Simulation summary

r2SCAN predicts that MgMnCu4Zn2 (space group P4/mmm) has a density of states within about 0.4 eV of the Fermi level of 0.302 states/eV per atom and a largest spin moment on one atom of 3.937 μB.
PBEsol gives Zr$_{4}$C$_{2}$NO (space group P2/m) a density of states within about 0.4 eV of the Fermi level of 0.277 states/eV per atom and an energy relative to the Cmmm order of -12.01 meV/atom.
r²SCAN+D3(BJ) gives SnW3Se8 (space group Imm2) a density of states within about 0.4 eV of the Fermi level of 0.209 states/eV per atom.
PBEsol predicts that CrCo$_{2}$ (space group Pnma) (at the lattice parameters of CrRh$_{2}$) (remark: doubtful: the cells may be in different spin or electronic states, so their differences needn't come from the stated change) has a density of states within about 0.4 eV of the Fermi level of 1.387 states/eV per atom, a shear modulus (Hill average) of 69.96 GPa and a Young's modulus (Hill average) of 78.62 GPa.
PBEsol predicts that MnFeNi$_{6}$ (space group P4/mmm) (external pressure of 4 GPa) has a density of states within about 0.4 eV of the Fermi level of 0.923 states/eV per atom, a spin polarisation near the Fermi level of -13.94 % and a largest spin moment on one atom of 3.127 μB.
vdW-DF-C09 predicts that PbAg2SnS4 (space group Imma) has a density of states within about 0.4 eV of the Fermi level of 0.287 states/eV per atom.
r²SCAN+rVV10 predicts that Nb4WCr3N4 (space group Amm2) (+0.5% uniaxial strain along [100]) has a density of states within about 0.4 eV of the Fermi level of 0.351 states/eV per atom.
r2SCAN gives Nb$_{4}$Co$_{5}$Ni$_{3}$ (space group Pm) a density of states within about 0.4 eV of the Fermi level of 1.342 states/eV per atom.
r2SCAN gives trigonal Pd2AuTe6 (space group P-31m) (P-31m-ordered, unlike-pair fraction 33%) a density of states within about 0.4 eV of the Fermi level of 0.506 states/eV per atom and an energy relative to the P-31m order with 67% unlike pairs of 6.487 meV/atom.
r2SCAN gives Mn$_{2}$Ga$_{3}$ (space group P-3m1) (↑↓↑↓ spin stacking of (11-20) planes) a density of states within about 0.4 eV of the Fermi level of 0.573 states/eV per atom and a largest spin moment on one atom of 2.878 μB.
MS2 predicts that TiNi$_{2}$Si$_{3}$ (space group I4/mmm) has a density of states within about 0.4 eV of the Fermi level of 0.441 states/eV per atom.
r²SCAN+D3(BJ) gives Ti$_{4}$S$_{5}$Se$_{2}$Te (space group P3m1) (at the lattice parameters of Mo$_{4}$S$_{5}$Se$_{2}$Te) a density of states within about 0.4 eV of the Fermi level of 0.458 states/eV per atom, a spin polarisation near the Fermi level of 14.64 % and a largest spin moment on one atom of 0.495 μB.